Computed values

Task: estimate the revPBE result for MgNiTi2O6 in #146.
Answer: magnetic moment per atom 0.20 Bohr magnetons per atom

Task: estimate the DFT-LDA result for TiVO4 in #14.
Answer: magnetic moment per atom 0.17 Bohr magnetons per atom